Simulation summary

Ra2AcOsO6 (Fm-3m) was studied in r²SCAN shifted to the HSE06 gap, where its direct absorption at 589 nm equals 0.00 per μm and its efficiency of an ideal solar cell 0.5 μm thick by direct absorption equals 5.1 %.

Within r²SCAN+rVV10, La3AuSiSe7 (P63) is found to have a hole mass (in the ab plane) of 0.93 m_e and a hole mass (along c) of 4.3 m_e.